Simulation summary

Formula & Symmetry & Case & Functional & Remark & Vacuum work function [eV] \\
\hline
TiRh & - & (001) thin film, about 8 Å thick & vdW-DF3-opt1 & - & 4.6 \\
La$_8$Al$_2$Ge & #12 & (100)-oriented surface, 8.8 Å film & HSE06 & - & 2.7 \\
La4AuAg2Ga & R-3m & (10-10) surface, 4.6 Å film & HSE06 & - & 2.8 \\
HfVS$_2$Se$_2$ & #12 & 2D sheet, 2 layers & MVS & - & 6.2 \\
AgCu5 & Amm2 & (010) surface, 7.9 Å film & PBEsol & - & 4.5 \\
RhPd5 & P4/mmm & (101) surface, 10.6 Å film & r2SCAN+SOC & - & 4.8 \\
SrPt2In2 & C2/m & (010) surface, 8.8 Å film & HSE06 & - & 3.7 \\
MgSn3O4 & I4mm & sheet, 2 layers & rev-vdW-DF2 & doubtful & 2.8 \\